When WSBr4 in P-1 (at 2 GPa) is calculated with r²SCAN+D3(BJ) (remark: doubtful), the hole mass (harmonic mean over directions) is 1.277 m_e.
We ran r2SCAN on La4PtSe3 in Cmmm and found that its volume is 28.6 Å³ per atom.